Simulation summary

Q: What does PET-OMAD-S (machine-learned potential) give for Al₃PAs₂ (P3m1, no. 156)?
A: The bulk modulus B is 72 GPa.

Q: What does MACE-MPA-0 (machine-learned potential) give for BeAg₂SnSe₄ (I-4, no. 82)?
A: The bulk modulus B is 48 GPa.